{"formula": "B2PSb", "sg": "I-42d, tetragonal", "xc": "r2SCAN meta-GGA", "Hill-averaged shear modulus G_H [GPa]": 126.6, "Young's modulus E in the Hill approximation [GPa]": 289.2, "elastic tensor component C11 [GPa]": 272.3, "elastic tensor component C12 [GPa]": 62.75, "elastic tensor component C13 [GPa]": 69.83}
{"formula": "CoAuNa2O4", "sg": "Pm, monoclinic", "case": "at 4 GPa", "xc": "DFT (PBEsol)", "cell length a [Å]": 3.286, "cell length b [Å]": 5.630, "c [Å]": 5.704, "volumetric mass density [g cm⁻³]": 6.013, "average nearest-neighbor distance [Å]": 1.959, "shortest center-to-vertex distance in the Au coordination polyhedron [Å]": 1.975}
{"formula": "Al8Ga4AuPtLa2", "sg": "I4/mmm, tetragonal", "xc": "DFT-LDA", "calculated band gap [eV]": 0.00}
{"formula": "Zn2SnTe3", "sg": "P-3m1", "xc": "SCAN", "remark": "doubtful: it includes the strain energy of another functional's geometry", "formation energy per atom [eV atom⁻¹]": -0.17}
{"formula": "SnZnCdO4", "sg": "Pmma, orthorhombic", "case": "-1% uniaxial strain along [001]", "xc": "HSE06@PBE", "calculated band gap [eV]": 2.13}
{"formula": "Pb3Ge5Se2Te6", "sg": "Cm, monoclinic", "case": "-0.5% uniaxial strain along [100]", "xc": "HSE06 hybrid DFT", "calculated band gap [eV]": 0.78}
{"formula": "Cu3TlSe2", "sg": "C2/m, monoclinic", "xc": "HSE06 hybrid DFT", "calculated band gap [eV]": 0.76}
{"formula": "nitrogen", "sg": "P-1, triclinic", "case": "+1.5% uniaxial strain along [010]", "xc": "r²SCAN+D3(BJ)", "electron effective mass m* [m_e]": 1.31}
{"formula": "In3Cu4Ni4Pd", "sg": "P3m1, trigonal", "case": "at 3 GPa", "xc": "DFT (PBEsol)", "density of states N(E) averaged over approximately E_F ± 0.4 eV [states/eV per atom]": 0.524}
{"formula": "Al5Ni3IrRu", "sg": "P4mm, tetragonal", "case": "+2% biaxial strain in the (001) plane", "xc": "r2SCAN meta-GGA", "remark": "doubtful", "E(ε) − E(0) [meV atom⁻¹]": 5.873}
{"formula": "C4H15B11Br6Ge", "sg": "P-1, triclinic", "xc": "PBEsol+D3(BJ)", "remark": "doubtful: it includes the strain energy of another functional's geometry", "formation energy per atom [eV atom⁻¹]": -0.31}
{"formula": "SrGeOSe2", "sg": "P2_12_12_1, orthorhombic", "xc": "DFT (PBEsol)", "formation energy per atom [eV atom⁻¹]": -1.46}
{"formula": "NiMn2Cr", "sg": "Fm-3m, cubic", "xc": "r2SCAN meta-GGA", "remark": "doubtful: the cell is unstable against strain in DFT", "elastic tensor component C11 [GPa]": -102.3, "elastic tensor component C12 [GPa]": -180.1, "elastic tensor component C44 [GPa]": 100.8, "Hill-averaged shear modulus G_H [GPa]": 55.78, "Young's modulus E in the Hill approximation [GPa]": 147.2, "Poisson's ratio (Hill)": 0.320}
{"formula": "SnIn2Au6Sb", "sg": "P-6m2, hexagonal", "xc": "HSE06 hybrid DFT", "remark": "doubtful: it includes the strain energy of another functional's geometry", "formation energy per atom [eV atom⁻¹]": -0.01}
{"formula": "Ni6UGe6", "sg": "P6/mmm, hexagonal", "xc": "r2SCAN meta-GGA", "volume [Å3/atom]": 13.8}
{"formula": "TaAlGe", "sg": "Cmcm", "case": "on the lattice of HfAlGe", "xc": "MS2", "density of states N(E) averaged over approximately E_F ± 0.2 eV [states/eV per atom]": 0.314}
{"formula": "ordered GaTe0.5S0.5", "sg": "P-3m1, trigonal", "case": "-0.8% uniaxial strain along [1-100]", "xc": "HSE06+D3", "calculated band gap [eV]": 0.67}
{"formula": "Sc4AsTeSeS", "sg": "Imma, orthorhombic", "case": "Imma order with 50% unlike pairs", "xc": "DFT (PBEsol)", "density of states N(E) averaged over approximately E_F ± 0.4 eV [states/eV per atom]": 0.455, "ΔE vs. P2/m order [meV atom⁻¹]": 0.550}
{"formula": "MoSnS4", "sg": "Pmma, orthorhombic", "xc": "WC", "remark": "doubtful: the cell's symmetry or starting geometry may have kept it from a lower structure", "formation energy per atom [eV atom⁻¹]": -0.45}
{"formula": "Pt2La3Ge2", "sg": "Immm, orthorhombic", "xc": "HSE06 hybrid DFT", "calculated band gap [eV]": 0.00}
{"formula": "C30H36Br2N2O4", "sg": "P-1, triclinic", "xc": "r²SCAN+D4", "remark": "doubtful", "electron effective mass m* [m_e]": 5.37}
{"formula": "Co2ScC", "sg": "P6_222, hexagonal", "case": "at 7.5 GPa", "xc": "r2SCAN meta-GGA", "volumetric strain [%]": -3.312}
{"formula": "Al4Ga2Sb5P", "sg": "P3m1, trigonal", "xc": "HSE06 hybrid DFT", "strong-absorption edge at α = 10 × 10⁴ cm⁻¹ [eV]": 2.616, "reflectance at 589 nm [%]": 33.41, "RI at 589 nm": 3.733, "extinction coefficient at 589 nm": 0.151, "RI at 193 nm": 1.003, "extinction coefficient at 193 nm": 2.626}
{"formula": "ZnRuSr2O6", "sg": "C2/m, monoclinic", "xc": "DFT (PBEsol)", "formation energy per atom [eV atom⁻¹]": -1.96}